Calculated properties

Q: What does DFT (r2SCAN) give for a Ga atom (bonded to 4 O; 3.19 Å from the defect) at an O vacancy (charge +2; the missing O was bonded to 2 In, 1 Ga and 1 Zn; nearest metals Ga at 2.1 Å, In at 2.2 Å, In at 2.7 Å, Zn at 2.9 Å and Ga at 3.1 Å) in low-density a-InGaZnO4 model with ρ = 4.75 g·cm⁻³ (remark: not checked against measurements; a learned potential made the glass; includes a lasting rearrangement of the glass; without the cell's charged background, about 0.2 eV higher per unit of positive charge; with the core hole its sign may differ)?
A: The Ga 1s XPS binding energy shift (initial-state approximation) referenced to the mean of all Ga sites in the defect-free film is 0.40 eV and the initial-state ΔBE(Ga 1s) vs. the same atom without the defect is 0.38 eV.